RbCeAuS$_3$ (Cmcm) / r2SCAN+rVV10 shifted to the HSE06 gap / a-axis refractive index at 589 nm: 3.65 / refractive index for 589 nm light polarised parallel to the b-axis: 2.59 / index of refraction for c-polarized light (589 nm): 3.92